DFT results

| Compound | Symmetry | System | Functional | Remark | Result |
|---|---|---|---|---|---|
| NaBa2RuO6 (110) surface | Fm-3m | 8.7-Å-thick slab | DFT-r2SCAN | - | surface energy 0.73 J/m2 |
| olivine cobalt(III) phosphate | - | arsenic-for-phosphorus substitution (As_P), doped with 25% arsenic | r2SCANh | not the ground state | calculated gap between filled and empty levels 0.000 eV; net spin moment of the cell 14 μB; largest spin moment on one atom 3.170 μB |
| Mo3S2Se4 | Cm | sheet, 1 layer | DFT-r2SCAN | doubtful | ionization energy 5.51 eV |
| TiNiCu2 (101) surface | P4/nmm | 8.8-Å-thick slab | DFT-r2SCAN | - | mean distance to the nearest neighbour 2.431 Å; distance between the film's outermost nuclei 7.768 Å; shortest distance between two atoms 2.350 Å |
| CaNiAsN | P4/nmm | barium-for-calcium substitution (Ba_Ca), 1 of 8 replaced | rev-vdW-DF2 | doubtful: it includes the strain energy of another functional's geometry | substitution energy 0.97 eV |
| Sc6AlN7 (001) surface | C2/m | 13.8-Å-thick slab | DFT-PBEsol | - | ionization energy 3.63 eV |
| HfSnS2Se2 | P3m1 | - | HSE06+D3(BJ) | - | calculated widest gap near the Fermi level 1.232 eV; calculated gap between filled and empty levels 1.232 eV |
| CsZnInP2 (010) surface | C2/m | 8.3-Å-thick slab | DFT-HSE06 | - | surface energy 0.46 J/m2 |
| Mo2STe3 | C2/m | isolated sheet, layer count 2 | DFT-HSE06 | - | ionization energy 4.69 eV |
| TaTi2Ni3Al18 | C2 | - | DFT-r2SCAN | - | volume 14.8 Å³/atom |
| In6Ga | C2/m | Mg substituting for In (next to 2 Ga and 10 In), 1 in 24 | OFR2 | doubtful: it includes the strain energy of another functional's geometry | substitution energy -0.12 eV |
| CsHSe | P21/m | - | MACE-MPA-0 (machine-learned potential) | - | shear modulus (Hill average) 5.59 GPa; Young's modulus (Hill average) 14.56 GPa; Poisson's ratio (Hill average) 0.302; longitudinal speed of sound in a polycrystal 2.348 km/s; transverse speed of sound in a polycrystal 1.249 km/s; elastic Debye temperature 129.7 K |
| Pt5S4Se3Te3 | P1 | neutral platinum vacancy (V_Pt) (next to 2 S, 2 Se and 2 Te), supercell size: 30 atoms, reference: pure elements | rVV10 | doubtful: the cell, or its vacuum, may be too small for this result | formation energy 1.81 eV |
| Fe5CoPdPt3 | Pmm2 | - | DFT-PBEsol | - | volume 12.9 Å³/atom |
| HfNi2B2 | I4/mmm | - | DFT-PBEsol | - | density of states within about 0.4 eV of the Fermi level 0.539 states/eV per atom |
| Cu3BiS4 | Pmn21 | antimony-for-bismuth substitution (Sb_Bi), 1 of 4 replaced | HISS | - | density of states within about 0.4 eV of the Fermi level 0.336 states/eV per atom |
| Ca2MnNi3As4 | C222 | - | optPBE-vdW | - | density of states within about 0.4 eV of the Fermi level 0.519 states/eV per atom; spin polarisation near the Fermi level 2.96 %; largest spin moment on one atom 3.140 μB |
| Ru3Ir (100) surface | Imm2 | 6.8-Å-thick slab | DFT-PBEsol | - | work function 4.64 eV |
| O'3-NaNiO2 | C2/m | (100) surface, 5.0 Å film | DFT-r2SCAN | - | electron affinity 6.09 eV |
| HfTiNi2Cu2In2 | P-4m2 | thallium-for-indium substitution (Tl_In) (site 1 of 2), 1 of 8 replaced | r2SCAN+SOC | doubtful: it includes the strain energy of another functional's geometry | substitution energy 0.88 eV |
| Ca4Zn3Sn | R-3m | indium-for-zinc substitution (In_Zn) (8-fold site), 1 of 12 replaced | BLYP | doubtful: it includes the strain energy of another functional's geometry | substitution energy -0.61 eV |
| Zr5AlSb3 | P63/mcm | - | HSEsol | - | density of states within about 0.4 eV of the Fermi level 0.372 states/eV per atom |
| Ga2Al4P3As3 | Pm | neutral aluminum vacancy (V_Al) (site 1 of 4), supercell size: 24 atoms, reference: pure elements | DFT-PBEsol | doubtful | formation energy 4.20 eV |
| Ti9InGa2N3 | P-3m1 | - | TASK | - | density of states within about 0.4 eV of the Fermi level 0.997 states/eV per atom |